Simulation summary

According to HISS, V_O in a-In-Al-O (In:Al = 2:1) (10 sampled electron trap sites, EF at the CBM) (remark: a learned potential made the glass; not checked against measurements) has a share of sites whose stable charge is 0 of 60 % and a share of sites whose stable charge is +2 of 40 %.

According to HSE06 (relaxed in HSE06), oxygen vacancy (V_O) in amorphous gallium tin zinc oxide with Ga:Sn:Zn = 1:2:4 (12 sampled electron trap sites, EF at the CBM) (remark: a learned potential made the glass; not checked against measurements) has a share of sites whose stable charge is 0 of 58 % and a share of sites whose stable charge is +2 of 42 %.